First-principles data

Within DFT-r2SCAN, V_O near the a-SiO₂/a-InGaZnO₄ interface (2.2 Å into the amorphous InGaZnO4 from interface 2, total charge 0, reaction: the O vacancy + H2 → 2 H on its cations) (remark: one path at one site in one model; an end point may not be fully relaxed; the products have a lower arrangement; not checked against measurements) is found to have an E_FS − E(site⁰) − E(H₂, gas) of 0.29 eV.